First-principles data

## Σ9 (114) twin boundary in B20 CoSi
PBEsol + Landauer transport results
remark: the same calculation in r2SCAN missed its lab check on pure metals' clean boundaries; sensitive to the cell, as the crystal has few channels; its magnetic state is unsure
specific resistance of one spin channel alone (spin up): 54.6 fΩ m²
specific resistance of one spin channel alone (spin down): 54.6 fΩ m²

## Mn at the Σ3(112)[1-10] symmetric tilt GB in fcc Ir, on Ir sites, solute coverage 2.76 atoms/nm²
PBEsol + Landauer transport results
remark: the same calculation in r2SCAN missed its lab check on pure metals' clean boundaries; what a magnetic solute adds depends strongly on the functional; may not be converged
specific resistance of one spin channel alone (spin up): 1.22 fΩ m²
specific resistance of one spin channel alone (spin down): 1.38 fΩ m²

## Co at the Σ3(112)[1-10] symmetric tilt GB in fcc Rh, on Rh sites, solute coverage 2.83 atoms/nm²
PBEsol + Landauer transport results
remark: the same calculation in r2SCAN missed its lab check on pure metals' clean boundaries; the functionals differ widely on the added resistance; what a magnetic solute adds depends strongly on the functional; may not be converged
specific resistance of one spin channel alone (spin up): 0.835 fΩ m²
specific resistance of one spin channel alone (spin down): 0.866 fΩ m²

## Co_Ru at the Σ5(210)[001] STGB in RuAl (CsCl structure), solute coverage 0.84 atoms/nm²
PBEsol + Landauer transport results
remark: the same calculation in r2SCAN missed its lab check on pure metals' clean boundaries; what a magnetic solute adds depends strongly on the functional; may not be converged
specific resistance of one spin channel alone (spin up): 3.68 fΩ m²
specific resistance of one spin channel alone (spin down): 3.63 fΩ m²

## (21-31) twin boundary in hcp ruthenium containing manganese impurities, on Ru sites, solute coverage 1.07 atoms/nm²
LDA + Landauer transport results
remark: the same calculation in r2SCAN missed its lab check on pure metals' clean boundaries; what a magnetic solute adds depends strongly on the functional; may not be converged
specific resistance of one spin channel alone (spin up): 1.53 fΩ m²
specific resistance of one spin channel alone (spin down): 1.56 fΩ m²

## Co substituting for Al at the Σ11 (113)[1-10] symmetric tilt grain boundary of L1₂ Al3Sc, solute coverage 1.81 atoms/nm²
PBEsol + Landauer transport results
remark: the same calculation in r2SCAN missed its lab check on pure metals' clean boundaries; the solute hardly binds there; the solute's site lies off the boundary plane; what a magnetic solute adds depends strongly on the functional; the functionals differ on the solute's moment; may not be converged
specific resistance of one spin channel alone (spin up): 3.72 fΩ m²
specific resistance of one spin channel alone (spin down): 3.75 fΩ m²